First-principles data

PBEsol+D3(BJ) predicts that a (010)-oriented surface of orthorhombic Ge1 Pb3 Sn2 [No. 44] (film thickness 20.9 Å) has a work function Φ of 4.2 eV. GGA-PBEsol predicts that a (010)-oriented surface of monoclinic Ga1 In1 Sb2 [No. 8] (film thickness 11.4 Å) has a work function Φ of 4.3 eV.